{"formula": "inward migration of B at the Si-terminated h-MoSi₂(101̄1) surface", "case": "1.4 B atoms/nm², from its most stable site on the surface to that up to 2.15 Å deep", "xc": "r²SCAN+rVV10 on rescaled rev-vdW-DF2 geometries", "remark": "not checked against measurements", "overall energy barrier without zero-point correction [eV]": 1.31}
{"formula": "Ni(111) with 4.8×10¹⁴ Br/cm² on its terrace", "case": "etch step *NiBr + *Br → NiBr2(g) (the Ni is an adatom, and takes Br from the terrace), 0.83 nm² cell", "xc": "r²SCAN+rVV10", "remark": "not checked against measurements; another form of the site takes a further ligand with no barrier; the open-shell product is less sure", "highest overall barrier between any state and a later state, with the desorption step counted [eV]": 3.19}
{"formula": "F migration toward the interior of TiSi at its Si/Ti-terminated (210) facet", "case": "axes b < c < a, the most weakly bound atom of an adsorbed layer of 10.3 F atoms/nm² (10 per cell), with the others left on the surface, from its most stable site on the surface to that up to 2.15 Å deep", "xc": "rev-vdW-DF2", "remark": "not checked against measurements; metastable, as a structure with a displaced host atom lies lower", "overall energy barrier without zero-point correction [eV]": 2.38, "barrier zero-point correction ΔZPE [eV]": -0.01, "kinetic prefactor (300 °C) [s⁻¹]": 3.6e+12}
{"formula": "defective α-AlF₃(011̄2) surface with one AlF₃ added as an ad-unit", "case": "ligand transfer F* + Zn(acac)2 → acac* + ZnF(acac), which hands acac to the added Al atom (originally bonded to 5 F), 1.92 nm² cell", "xc": "RPBE//r²SCAN+rVV10", "remark": "r2SCAN+rVV10 missed its lab check on barriers; a higher saddle may lie on the way; a lower path may exist; a more strongly bound state lies off this path; the barrier may be largely the molecule's release from another site; the product has a lower form; the saddle covers only part of the step", "highest overall barrier between any state and a later state, with the desorption step counted [eV]": 0.98}